Simulation summary

[HSEsol+SOC] CCuGaLaOs2 in #99 (remark: doubtful: it includes the strain energy of another functional's geometry): E_mix (ref. LaOs2Ga2C and LaOs2Cu2C, both P4/mmm) = -82.93 meV/atom